Simulation summary

We ran HSE12 on BaHfWN4 (space group P21/m) and found that its computed min. direct gap is 3.351 eV.

We ran DFT (PBEsol) on a neutral Cs vacancy defect (VCs) (6-fold site) in Cs3AgF4 (space group Immm) (supercell of 32 atoms) and found that its net spin magnetic moment per cell is 1 Bohr magnetons and its maximum site-projected spin moment is 0.177 Bohr magnetons.